zinc-blende GaAs (F-43m) by vdW-DF2 → TO phonon at Γ 226 cm⁻¹; vs expt.: zone-centre TO phonon 33.2 meV, or 268 cm⁻¹ (zincblende)
Ca12Al14O33 (I-4) by LDA (remark: the highest polar mode's) → TO phonon at Γ 937 cm⁻¹
xenotime YPO₄ by RPBE (remark: the highest polar mode's) → TO phonon at Γ 991 cm⁻¹
cubic SrTiO3 (Pm-3m) by SCAN (remark: the highest polar mode's) → TO phonon at Γ 547 cm⁻¹
2H-AlN by revPBE (remark: the highest polar mode's) → TO phonon at Γ 639 cm⁻¹; vs expt.: zone-centre TO phonon 673 cm⁻¹ (wurtzite, E1, low temperature, first-order Raman scattering)
cubic SiP₂O₇ (Pa3̄) by r2SCAN+D4 (remark: the highest polar mode's) → TO phonon at Γ 1228 cm⁻¹
rock salt SnTe by r2SCANh (remark: negative for an imaginary frequency, so the structure is unstable in this method) → TO phonon at Γ -66.1 cm⁻¹; vs expt.: zone-centre TO phonon 3.2 meV (rock salt, 4 K)
rock-salt AgF (Fm-3m) by revPBE+D3 → TO phonon at Γ 178 cm⁻¹; vs expt.: zone-centre TO phonon 5.1 THz (NaCl structure)